First-principles data

r2SCAN ΔSCF on r2SCAN+rVV10 geometries run on bare a-Al2O3 surface, surface Al atom (bonded to 3 O, and to O of the adsorbate; 0.1 Å below the adsorbate-free surface's top heavy atom) beside intact adsorbed acetylacetone (enol), 0.90 nm⁻² coverage (remark: one small patch, and a learned potential made the glass; its calibration, in a metal, may not carry over; at best metastable, as a reacted form is lower) finished: Al 2p3/2 BE (vs. E_vac of the adsorbate-free surface, one-point calibration to experiment) = 79.57 eV
PBEsol ΔSCF on r2SCAN+rVV10 geometries run on F/AlN(0001) at θ = 0.75 F per surface Al, Al atom (bonded to 3 Cl, and to 2 F of the surface) of intact adsorbed AlCl3, 1.00 nm⁻² coverage (remark: its lab check passed, but had no case like this; the slab has an unscreened polarization field; partly dissociated, with a bond stretched by over 18%; the slab's own field lowers the top's lines by roughly 0.55 eV against the substrate's; its calibration, in a metal, may not carry over; at best metastable, as a reacted form is lower; a bond of the surface opens) finished: Al 2p3/2 BE (vs. E_vac of the adsorbate-free surface, one-point calibration to experiment) = 82.14 eV
PBEsol ΔSCF on r2SCAN+rVV10 geometries run on bare Al(111) surface, surface Al atom (bonded to 9 Al, and to Zr of the adsorbate; 0.1 Å above the adsorbate-free surface's top heavy atom; one of 2 alike) beside intact adsorbed Zr(NMe2)4, 0.91 nm⁻² coverage (remark: its lab check passed, but had no case like this) finished: binding energy of the Al 2p3/2 photoemission line (zero at the Fermi level, calibrated using one measured line) = 72.51 eV, Al 2p3/2 CLS relative to the substrate component = -0.14 eV
HSE06 ΔSCF on r2SCAN+rVV10 geometries run on α-cristobalite SiO2(101) surface with 4.9 OCH3 groups per nm², Al atom (in CH3AlCl; bonded to C and Cl, and to 2 O of the surface) of reacted AlMe2Cl (split into CH3AlCl (on O) and C2H6 (with CH3 from the slab, with no bond to the surface)), 0.61 nm⁻² coverage (remark: its lab check passed, but had no case like this; its calibration, in a metal, may not carry over; other products may be lower) finished: Al 2p3/2 BE (vs. E_vac of the adsorbate-free surface, one-point calibration to experiment) = 78.71 eV